compound	space group	theory	result
RbAcS2	P6_3/mmc	hybrid DFT (HSE06)	V/N 33 Å³/atom
NbP	I41md	vdW-DF3-opt1	density of states within about 0.4 eV of the Fermi energy 0.281 states/eV per atom